Simulation summary

With RPBE//r2SCAN+rVV10, we obtain for the removal of one surface atom as CuCl(g) on initially clean Cu(111) after adsorption of 13.7 Cl atoms per nm² (cell area 0.66 nm²) (remark: not checked against measurements; a rebuilt layer, which a real surface needn't reach; an upper bound) an energy cost of removal at the easiest site found, with any ligands abstracted from the surface of 2.12 eV.